TiGeCSi (#156), $\mathrm{Ge_{i}}^{0}$, cell size N$_{atoms}$ = 36
functional: PBEsol
density of states within about 0.4 eV of the Fermi energy: 0.218 states/eV per atom

Al$_{3}$Hf (#12), $\mathrm{Al_{Hf}}^{0}$, cell size N$_{atoms}$ = 32
functional: r2SCAN
mean outward displacement of first-shell atoms from the defect site: -0.024 Å
greatest distance moved by any host atom: 0.071 Å

Au2AlGa3 (Pn-3m)
functional: r2SCAN
crystallographic density D$_{x}$: 9.443 g/cm^3
mean nearest-neighbour (NN) spacing: 2.620 Å
a: 6.051 Å
mean nearest-neighbour (NN) distance of aluminum for a coordination number of 4: 2.620 Å
mean nearest-neighbour (NN) distance of gallium for a coordination number of 4: 2.620 Å

Au4N3Br3 (C2)
functional: PBE
crystallographic density D$_{x}$: 8.312 g/cm^3
mean nearest-neighbour (NN) spacing: 2.186 Å
a: 11.66 Å
cell parameter along the b axis: 5.530 Å
c lattice constant: 8.212 Å
cell angle beta (conventional cell): 126.2 deg